Crystal	Space group	Case	Functional	Remark	Result
clean Cu<sub>2</sub>O(111) surface	-	C atom (in C4H10AlO; bonded to 3 H and C) of reacted AlMe2(OiPr) (split into C4H10AlO (on Cu and O) and CH3 (on O)), adsorbed at a surface density of 0.81 × 10¹⁴ per cm²	r2SCAN on r2SCAN+rVV10 geometries	another termination may be more stable; the surface is metastable, as it has a lower form; includes a rearrangement of the slab; other products may be lower	ground-state Bader charge of C 0.05 e; C Bader charge (core-hole state, incl. hole charge) -1.10 e; ΔN<sub>Bader</sub> of the adsorbate (core-hole state minus ground state, overestimates charge transfer) 0.15
gaseous Ge(dmamp)	-	name: (1-dimethylamino-2-methyl-2-propoxo)germanium	G0W0@ωB97X-D3(BJ)//ωB97X-D3(BJ)	not checked against measurements	E<sub>B</sub> of occupied level 25 (numbered from the HOMO, degenerate levels grouped) 24.6 eV; E<sub>B</sub> of occupied level 26 (numbered from the HOMO, degenerate levels grouped) 29.1 eV; E<sub>B</sub> of occupied level 27 (numbered from the HOMO, degenerate levels grouped) 29.1 eV; E<sub>B</sub> of occupied level 28 (numbered from the HOMO, degenerate levels grouped) 30.0 eV
amorphous In-Ga-Zn oxide (In:Ga:Zn = 1:1:2)	-	O atom (bonded to 3 In and 1 Zn; 2.77 Å from the defect) at an O vacancy (charge +2; the missing O was bonded to 2 In and 2 Zn; nearest metals Zn at 2.3 Å, In at 2.3 Å, In at 2.4 Å, Zn at 2.9 Å and Zn at 3.2 Å)	LAK on r2SCAN geometries	such values missed their lab check; a learned potential made the glass; includes a lasting rearrangement of the glass	¹⁷O C_Q 1.11 MHz
OH-terminated anatase TiO<sub>2</sub>(001) (4.7 terminal OH nm⁻²)	-	Ta atom (in C10H31N5Ta; bonded to 5 N, and to O of the surface) of reacted Ta(NMe2)5 (turned into C10H31N5Ta (with H from the slab, on O)), adsorbed at a surface density of 0.78 × 10¹⁴ per cm²	r2SCAN ΔSCF on r2SCAN+rVV10 geometries	not checked against measurements; the real surface's full reconstruction is left out; other products may be lower; less sure for a transition metal in a compound	Ta 4f7/2 BE shift referenced to Ta bonded to 5 N in the free pentakis(dimethylamino)tantalum molecule 0.47 eV; initial-state part of the Ta 4f7/2 shift (relative to Ta bonded to 5 N in gaseous Ta(NMe2)5) 1.41 eV; final-state (screening) part of the Ta 4f7/2 shift (relative to Ta bonded to 5 N in gaseous Ta(NMe2)5) -0.94 eV
alpha-quartz GeO<sub>2</sub>	P3<sub>1</sub>21	H interstitial defect, charge +1, C1 symmetry, local vibrational mode: the 2nd highest of 3, a bend or wag of H across its bond to O	HSE06 at r2SCAN's lattice	-	vibrational frequency in the harmonic approximation 1269 cm-1
cubic diamond (C)	-	Mg-Sn pair (Mg<sub>C</sub>–Sn<sub>C</sub>), most stable geometry for each charge state	DD-r2SCAN	-	ΔV<sub>rel</sub> (q = -1, E<sub>F</sub> = E<sub>V</sub>) 24.0 Å³; relaxation volume in charge state -1 with the Fermi level at the conduction band minimum 23.1 Å³; lower bound over defect orientations of the formation energy change per unit tensile biaxial strain in the (001) plane, charge -1, Fermi level at VBM -1331 meV/%; biaxial strain coefficient of the defect formation energy ((001) plane, tensile positive), highest value over all orientations, charge state -1, Fermi energy at the valence-band edge -1208 meV/%; lowest slope of formation energy vs. tensile strain among defect orientations, uniaxial stress along [110], charge -1, Fermi level at the valence band maximum -967 meV/%; max ∂E<sub>form</sub>/∂ε for [110] uniaxial stress, tension positive, maximum taken over orientations, charge state q = -1, ε<sub>F</sub> = VBM -350 meV/%
metathesis reaction RuF₅(g) + SiH₃N(CH₃)₂(g) → Ru(N(CH₃)₂)F₄(g) + SiH₃F(g)	-	-	r2SCAN-D4//ωB97X-D3(BJ)	not checked against measurements	Δ<sub>r</sub>H(298 K) -202.0 kJ mol⁻¹
amorphous gallium zinc oxide with an atomic Ga:Zn ratio of 1:5	-	O atom (of a hydroxyl; neighbours Zn at 1.94 Å (which has 4 O), Zn at 2.08 Å (4 O), Zn at 2.12 Å (4 O); H at 0.967 Å; 0.97 Å from the defect) at interstitial H (charge +1; as a hydroxyl; nearest metals Zn at 2.4 Å, Zn at 2.6 Å, Zn at 2.6 Å, Zn at 2.6 Å and Zn at 2.7 Å)	r2SCAN with a full core hole	such values missed their lab check; a learned potential made the glass	O K-edge XAS onset shift vs. the same atom in the defect-free structure 1.70 eV; O K-edge absorption centroid shift relative to the same atom without the defect 0.87 eV
N at the coincidence interface of Cu(111) with Mo(110)	-	one solute atom per 1.11 nm², matched at 10:8 surface cells, rotated by 5.3°, Mo strained by 0.3% and -1.7%	r²SCAN	not checked against measurements; an idealized interface, with no sites tried inside the Mo; the conductor would break within itself first	free-surface segregation energy (interstitial, bulk Cu reference, solute on the Cu fracture face, negative = binding) -0.68 eV
monoclinic ZrO<sub>2</sub>	P2<sub>1</sub>/c	Cl-Y pair (Cl<sub>O</sub>–Y<sub>Zr</sub>), most stable geometry for each charge state	HSE	the supercell may bias an open shell's anisotropy; unreliable, as a carrier is only weakly bound; not checked against measurements	Fermi level above E<sub>V</sub> at which the stable charge state changes between 0 and -1, for a hydrostatic volume change of -1.5% 5.014 eV; Fermi level above E<sub>V</sub> at which the stable charge state changes between 0 and -1, for a hydrostatic volume change of +1.5% 4.943 eV; ε(0/-1) − E<sub>VBM</sub> at -2% biaxial (001) strain 5.071 eV; ε(0/-1) − E<sub>VBM</sub> at +2% biaxial (001) strain 4.918 eV; thermodynamic transition level ε(0/-1) relative to the valence band maximum, uniaxial stress along [100] giving -1% strain 5.014 eV; thermodynamic transition level ε(0/-1) relative to the valence band maximum, uniaxial stress along [100] giving +1% strain 4.926 eV
MoSi<sub>2</sub>	I4/mmm	interstitial Cl (Cl<sub>i</sub>) diffusion, Cl onto Si site with Si pushed out, fastest direction in the (001) plane	r2SCAN + harmonic transition-state theory	not checked against measurements; one saddle of the network is mostly a move of host atoms, with an assumed prefactor; most of the impurity would be trapped at vacancies, so a measured diffusivity would be lower	log10 diffusivity (m²/s, T = 100 °C) -23.4; log10 diffusivity (m²/s, T = 400 °C) -16.0; log10 diffusivity (m²/s, T = 800 °C) -12.6; diffusion activation energy Q (from the slope of the Arrhenius plot at 400 °C) 1.22 eV; log10 of the diffusion pre-exponential factor D<sub>0</sub> (m²/s) at 400 °C -6.9
interstitial O near the interface of amorphous HfO2 on amorphous Al2O3	-	1.9 Å into the amorphous Al2O3 from interface 1, bonded to 1 Al + 2 Hf at charge +2, bonded to 2 Al + 1 Hf at charge -2	r²SCAN	one site in one model; a metastable level in HSE06; the defect moves or rebonds away from this site; not converged with the cell's size; its depth differs with its charge; the same calculation in HSE06 missed its lab check	thermodynamic transition level ε(-1/-2) relative to the valence band maximum of amorphous HfO<sub>2</sub> 1.21 eV
phosphorus interstitial in amorphous Ta<sub>75</sub>Si<sub>25</sub>	-	relaxed from the largest voids, site-averaged	r²SCAN	a learned potential made the glass	electrons lost by P at the lowest-barrier hop's transition state (Bader analysis) -1.55 e; atomic volume of P from Bader analysis, saddle point of the easiest hop 17.4 Å³; magnetic moment of P at the saddle point of the lowest-barrier hop 0 μ_B; d<sub>min</sub>(P–X), X = any atom, at the lowest-energy-barrier saddle point 2.34 Å
reaction Cu(P(CH3)3)(Cp)* → Cu(P(CH3)3)* + (Cp)* on Al-terminated θ-CuAl2(001) precovered with 6.6 CH3 per nm²	-	cell cross-section 1.83 nm^2	RPBE//rev-vdW-DF2	the saddle has no imaginary mode on a rigid slab; the surface itself rearranges; the layer rearranges into a higher form than its reference, and a lower one may exist; it binds differently on the clean surface	ΔE<sub>a</sub>,app (covered − clean), with gas-phase reference states 3.12 eV
beta-Si3N4	P63/m	Mg on Si's site next to interstitial O, charge -1, spin 1/2, about Cs symmetry, nucleus: N with 1 O at 1.34 Å, 2 Si at 1.79 Å and 1 Mg at 2.22 Å, 1.34 Å from the atom with the most spin	r2SCAN on HSE06 geometries	-	C<sub>Q</sub>(¹⁴N) 4.41 MHz; atomic spin population (Voronoi partitioning) 0.257 electrons
pristine monoclinic HfO<sub>2</sub>(-111)	-	surface Hf atom (bonded to 6 O, and to N of the adsorbate; 1.4 Å below the adsorbate-free surface's top heavy atom) beside intact adsorbed trisilylamine, adsorbed at a surface density of 0.76 × 10¹⁴ per cm²	r2SCAN on r2SCAN+rVV10 geometries	at best metastable, as a reacted form is lower	ground-state Bader charge of Hf 2.63 e; Hf Bader charge (core-hole state, incl. hole charge) 2.75 e
β-ZrF4(100) with one added ZrF4 unit	-	ligand transfer F* + BCl3 → Cl* + BFCl2, which hands Cl to the added Zr atom (originally bonded to 6 F), 1.54 nm² cell	HSE06-D3(BJ)//r2SCAN+rVV10	not checked against measurements	most strongly bound state energy found, relative to the isolated reactants -0.82 eV; ΔE<sub>r</sub> from the lowest-energy bound state found to the separated products 0.48 eV
GaN	-	Co at the Ga position, charge +1, spin 5/2, about C3v symmetry, nucleus: N with 1 Co at 1.91 Å and 3 Ga at 1.98 to 1.99 Å, 1.91 Å from the atom with the most spin, mean of 3 alike	DD-PBE0 on HSE06 geometries	-	¹⁴N isotropic hyperfine coupling constant 6.64 MHz; axial part b of the ¹⁴N hyperfine interaction (A∥ = a<sub>iso</sub> + 2b) 1.83 MHz; C<sub>Q</sub>(¹⁴N) 0.18 MHz; atomic spin population (Voronoi partitioning) 0.359 electrons
diamond-cubic Ge	Fd-3m	Bi on Ge's site next to P on Ge's site, in its lowest form at each charge	r²SCAN	-	relaxation volume ΔV<sub>rel</sub> of the 0 charge state 12.8 Å³; formation energy sensitivity to equibiaxial tensile strain in the (001) plane for the defect with charge 0, ∂E<sub>form</sub>/∂ε -75 meV/%; minimum ∂E<sub>form</sub>/∂ε over orientations, uniaxial tension along [110] with lateral relaxation, charge state 0 -60 meV/%; strain derivative of the defect formation energy for uniaxial stress along [110] (tensile strain positive), charge state 0, maximum over defect orientations -13 meV/%
beta-Ga2O3	C2/m	S on O's site, charge +3, spin 1/2, on the O site with 3 Ga at a mean 1.91 Å, about C1 symmetry, nucleus: O with 3 Ga at 1.85 to 1.97 Å, 2.82 Å from the atom with the most spin	HSE	this charge is never the stable one	smallest-magnitude principal value of the ¹⁷O hyperfine tensor -3.84 MHz; intermediate-magnitude principal value of the ¹⁷O hyperfine tensor -3.95 MHz; ¹⁷O principal hyperfine coupling constant (largest in magnitude) -32.6 MHz; core spin-polarisation contribution to A<sub>iso</sub>(¹⁷O) 7.82 MHz
gaseous Ta(O)H(OiPr)2	-	name: hydridodiisopropoxooxotantalum	binary-encounter-Bethe (BEB) theory on G0W0 levels//ωB97X-D3(BJ)	not checked against measurements	total EI cross section (12 eV) 0.410 Å²; total EI cross section (15 eV) 2.88 Å²; total EI cross section (20 eV) 8.78 Å²; total EI cross section (30 eV) 17.5 Å²; total EI cross section (50 eV) 25.0 Å²; total EI cross section (70 eV) 26.9 Å²
a-InGaZnO (In:Ga:Zn = 2:1:2)	-	O atom (neighbours Ga at 1.81 Å (which has 4 O), Zn at 2.06 Å (3 O), In at 2.44 Å (6 O), In at 2.44 Å (6 O); 3.13 Å from the defect) at an O vacancy with one H 2.1 Å away (charge -1; as H on metal; the missing O was bonded to 3 In and 1 Zn; the metals nearest to the vacant site are Zn at 1.7 Å, In at 1.7 Å, In at 2.1 Å, In at 2.6 Å and Zn at 3.6 Å)	LAK ΔSCF on r2SCAN geometries	not checked against measurements; a learned potential made the glass; it may ionize in a larger cell; metals trap two of the electrons, and in HSE06 such forms are almost never as stable as charge +1; without the cell's charged background, about 0.2 eV higher per unit of positive charge	XPS chemical shift ΔE<sub>b</sub> of the O 1s level relative to its mean in the defect-free film 0.14 eV
H<sub>2</sub> interstitial in amorphous Ga-Zn oxide with a cation ratio of Ga:Zn = 5:1	-	sites beside voids, averaged	DD-PBE0 + transition-state theory with r2SCAN prefactors	a learned potential made the glass; not checked against measurements	log10(Γ/s⁻¹) of the minimum-barrier H<sub>2</sub> → H(metal) + hydroxyl transition, q = 0, T = 100 °C 0.2
the aqueous reaction H2O2 + Ge(OH)(SiH3)3 → H2O + Ge(OOH)(SiH3)3	-	undissociated molecules at 1 mol/L in pure water, no explicit solvent	ωB97M-V/C-PCM//B3LYP-D4	checked against only a few measurements	reaction free energy at 25 °C 2.7 kJ mol⁻¹